Simulation summary

gaseous TeMeBr⁺, doublet, cation of: bromo(methyl)tellurium by ωB97X-D3(BJ) -> r(Te-C) 2.099 Å, r(Te-Br) 2.384 Å, angle Br-Te-C 97 deg
gaseous TeEtF, name: ethylfluorotellurium by ωB97X-D3(BJ) -> distance from the tellurium centre to a ligand carbon atom 2.116 Å, r(Te-F) 1.922 Å, angle C-Te-F 93 deg
gaseous TeMe(SiMe3) by PBE0-D3(BJ) -> d(Te-C), centre to ligand 2.151 Å, d(Te-Si), centre to ligand 2.508 Å, q_IAO of the central Te -0.01 e, q(Te) of the central atom from Bader analysis -0.31 e